calcium aluminum arsenide CaAl2As2 [P6_3/mmc] / r²SCAN / heat of formation: -0.8 eV/atom
magnesium zinc beryllium selenide MgZnBe2Se4 [Pc] / r²SCAN / heat of formation: -1.0 eV/atom
Ni9Te8 [P-6m2] / r²SCAN / heat of formation: -0.1 eV/atom
Ni-Pb-Sn compound Ni3Pb2Sn [P-3m1] / r²SCAN / heat of formation: 0.0 eV/atom
Mg3MnO4 [Pm-3m] / r²SCAN+U / heat of formation: -2.7 eV/atom
La4NaKGe2Te3 [P3m1] / GGA-PBEsol / heat of formation: -1.1 eV/atom
Ba2ZnH2O2 [I4/mmm] / HSE06 / heat of formation: -1.4 eV/atom
K3Na2Au3Hf4O12 [C2/m] / r²SCAN / heat of formation: -2.5 eV/atom
W2As3TeSe3 [P312] / r²SCAN+rVV10 / heat of formation: -0.3 eV/atom
silver scandium vanadium oxide Ag3Sc2V3O12 [Ia-3d] / r²SCAN / heat of formation: -2.4 eV/atom
Zn3O2F2 [F-43m] / HSE06 / heat of formation: -1.8 eV/atom
RuMn4SiB2 [I4/mcm] / r²SCAN / heat of formation: -0.4 eV/atom
scandium vanadium carbide Sc6V21C26 [Fm-3m] / r²SCAN / heat of formation: -0.5 eV/atom
Li-Ir-Pt-In compound Li5IrPt4In6 [F-43m] / r²SCAN+rVV10 / heat of formation: -0.5 eV/atom
Zr-Pt-Cd compound Zr6PtCd [F4_132] / r²SCAN / heat of formation: -0.4 eV/atom
Cs8Sn7PoI8O48 [P3] / r²SCANh / heat of formation: -1.1 eV/atom